Crystal & Case & Functional & Remark & C 1s BE (vs. E_vac of the adsorbate-free surface, one-point calibration to experiment) [eV] \\
\hline
α-cristobalite SiO2(101) surface with 4.9 single silanol groups per nm² & C atom (in C6H19GaN3; bonded to 3 H and N; C-N 1.48 Å; one of 2 alike) of reacted Ga(NMe2)3 (turned into C6H19GaN3 (with H from the slab, on O)), surface concentration Γ = 0.61 nm⁻² & r2SCAN ΔSCF on r2SCAN+rVV10 geometries & its lab check passed, but had no case like this; other products may be lower & 291.90 \\